A Ga-for-Ni substitution in δ-Al3Ni2 (1/12 substitution) was studied in AM05 (remark: doubtful: it includes the strain energy of another functional's geometry), where its substitution energy equals 1.4 eV.
Within r2SCAN+rVV10, Ni substituting for Nb in Ba2LaNbO6 [C2/m] (1 in 4) (remark: doubtful: it includes the strain energy of another functional's geometry) is found to have a substitution energy of 9.6 eV.
Within DFT-PBEsol, a La-for-Y substitution in ThSi2-type Si2Y [I41/amd] (1/10 substitution) is found to have a substitution energy of -0.2 eV.
Within DFT-PBEsol, Ga substituting for Si (site 2 of 2) in W2TiSi2C5 [P3m1] (1 in 8) is found to have a substitution energy of 0.9 eV.
Within PET-OMAD-S (machine-learned potential), a Cu-for-Ag substitution (site 2 of 4) in AgAl [Fmm2] (1/12 substitution) is found to have a substitution energy of 0.0 eV.
A Pb-for-Ge substitution in L12 GeNi3 (1/8 substitution) was studied in SG4, where its substitution energy equals 2.2 eV.
Within DFT-HSE06, Pd substituting for Ag in AgCuAl3 [P-3m1] (1 in 8) is found to have a substitution energy of -2.7 eV.
Ta substituting for Zr in Zr2Pd9Zn [P4/mmm] (1 in 4) was studied in DFT-r2SCAN, where its substitution energy equals 1.2 eV.
Within DFT-HSE06, a Cu-for-Ag substitution in AgLa3Mg2 [P4/mmm] (1/4 substitution) is found to have a substitution energy of 0.4 eV.
Within DFT (LDA), a vanadium-for-Ti substitution in STi [P63/mmc] (1/18 substitution) (remark: doubtful: it includes the strain energy of another functional's geometry) is found to have a substitution energy of 1.1 eV.
Within DFT-r2SCAN, a Pd-for-Au substitution in Ag2Au [Immm] (1/9 substitution) is found to have a substitution energy of -0.2 eV.
An O-for-N substitution in CNSc3Sn [P-3m1] (1/6 substitution) was studied in DFT (LDA) (remark: doubtful: it includes the strain energy of another functional's geometry), where its substitution energy equals -2.2 eV.
Within DFT (LDA), Bi substituting for Ge in La4GeAs2 [I-42d] (1 in 4) (remark: doubtful: it includes the strain energy of another functional's geometry) is found to have a substitution energy of -0.2 eV.
Within optB88-vdW, a S-for-As substitution in As2CuGa3Se2 [P-4m2] (1/8 substitution) (remark: doubtful: it includes the strain energy of another functional's geometry) is found to have a substitution energy of -0.1 eV.
Within HSE06+D3(BJ), a Te-for-Sn substitution in 4H-S2Sn [P63mc] (1/18 substitution) is found to have a substitution energy of 2.0 eV.
A S-for-Sb substitution in Ba4BiOSb [I4mm] (1/5 substitution) was studied in DFT (LDA) (remark: doubtful: it includes the strain energy of another functional's geometry), where its substitution energy equals -1.0 eV.
A Ga-for-B substitution in BHf2Ru6 [Fm-3m] (1/4 substitution) was studied in vdW-DF2, where its substitution energy equals 2.7 eV.
Cd substituting for Al (12-fold site) in Ir5Al6 [C2/m] (1 in 18) was studied in DFT-r2SCAN, where its substitution energy equals 2.2 eV.
Within DFT-r2SCAN, Ge substituting for B in SrYBS4 [P21/m] (1 in 4) is found to have a substitution energy of 2.1 eV.
A Ge-for-Si substitution in O4SiZn2-V (1/4 substitution) was studied in BEEF-vdW (remark: doubtful: it includes the strain energy of another functional's geometry), where its substitution energy equals 3.2 eV.
P substituting for O (site 1 of 2) in Sc2CoSnO6 [R3] (1 in 24) was studied in DFT-PBEsol, where its substitution energy equals 5.6 eV.
Within BEEF-vdW, an Ag-for-Ti substitution in antiferrodistortive O3SrTi (1/8 substitution) is found to have a substitution energy of 11.1 eV.
A Co-for-Nb substitution (12-fold site) in Nb5Se4 [I4/m] (1/15 substitution) was studied in MACE-MPA-0 (machine-learned potential), where its substitution energy equals 1.3 eV.
A S-for-B substitution in BBa2GePt6 [R-3m] (1/4 substitution) was studied in DFT-HSE06, where its substitution energy equals 0.4 eV.